When a (0001)-oriented slab of NbAu4 (around 12 Å thick, {111} surface in the parent cubic setting, substitutional Hg on the outermost Au sites) is calculated with r²SCAN, the electron work function is 4.28 eV.